First-principles data

Crystal & Space group & Method & Mixing energy relative to Li$_{3}$BiO$_{4}$ and Li$_{3}$TaO$_{4}$ in the I-43m structure [meV per atom] \\
\hline
rhombohedral Li$_{12}$TaBi$_{3}$O$_{16}$ & No. 160 & r2SCAN meta-GGA & -0.122 \\